DFT results

formula, symmetry, theory, remark, ΔHf [eV/atom]
Rb2IBrF2, Cmcm, HSE, -, -1.89
MgCu2GeTe4, #121, PET-OMAD-S (machine-learned potential), -, -0.22
IrBiS, #198, WC, doubtful: it includes the strain energy of another functional's geometry, -0.31
Te2BiAsCl2, #8, PET-MAD-S 1.6+D3(BJ) (machine-learned potential), -, -0.57
SrInAlS4, #125, HSE, -, -1.42
Hg2SSe, #122, LDA, doubtful: it includes the strain energy of another functional's geometry, -0.23
RuRhPt2Al4, P4mm, HSE, doubtful: it includes the strain energy of another functional's geometry, -1.16
KAgF6, #166, SevenNet-l3i5+D3(BJ) (machine-learned potential), -, -1.36